Simulation summary

With MACE-MPA-0 (machine-learned potential), we obtain for the (101̄0) surface plane of SrMg₂Ag₂Sn₂ (R3̄m, #166) (5.4 Å film) a surface energy of 0.67 J/m².

Calculations on the (11-20) surface of MgSc4PdCu2 (R-3m) (7.0 Å film) with DFT-r2SCAN yield a work function of 3.67 eV.

With TASK, we obtain for neutral Hfᵢ in ordered Hf₀.₇₅Ti₀.₂₅O₂ (P4̄3m, #215) (24-atom cell) a calculated widest gap near the Fermi level of 3.270 eV and a calculated gap between filled and empty levels of 0.738 eV.

Calculations on ordered LiNbSe₁.₅S₀.₅ (P3m1, #156) with r²SCAN+D3(BJ)-ATM yield a hole mass (harmonic mean over directions) of 0.609 m_e.